Simulation summary

Crystal, Case, Method, Remark, a_iso(²⁷Al) [MHz], Axial part b of the aluminum-27 hyperfine interaction (A∥ = A_iso + 2b) [MHz]
w-aluminum nitride, "Ti-for-Al substitution complexed with a Hf-for-Al substitution, charge +1, spin 1/2, about Cs symmetry, nucleus: Al with 4 N at 1.87 to 1.90 Å, 3.17 Å from the atom with the most spin, mean of 2 alike", r²SCAN on HSE06 geometries, the isotropic part lacks core polarization, 9.92, 0.89
sapphire (alumina), "Cl-for-O substitution complexed with a C-for-O substitution, charge 0, spin 1/2, about C1 symmetry, nucleus: Al with 5 O at 1.89 to 2.06 Å and 1 C at 1.91 Å, 1.91 Å from the atom with the most spin", HSE06, the isotropic part lacks core polarization, -16.6, 2.74